Calculated properties

- HfVO₄ [#65]: PBE volume per atom 11 Å3/atom
- Hf₂Zr₂WC₅ [#166], -1% isotropic strain within the (0001) plane: PET-OMAD-S (machine-learned potential) E_strain 3.751 meV atom⁻¹, mean biaxial stress (tension positive) -5.124 GPa